Computed values

With PBEsol on rescaled r2SCAN geometries, we obtain for an unsupported nanowire of diameter 1.01 nm with its axis along [100], made of cubic CTa [No. 225] (32-atom Ta$_{16}$C$_{16}$ repeat unit) a density of states at the Fermi level of 0.338 states/(eV atom). With r²SCAN, we obtain for a free-standing 0.45 nm diameter [100] nanowire of TiSi2 [Cmcm] (4 atoms per repeat, as TiSi3) (remark: partly reconstructed from the ideal cut; magnetic here, unlike the bulk, perhaps spuriously) a density of states at the Fermi level of 0.392 states/(eV atom).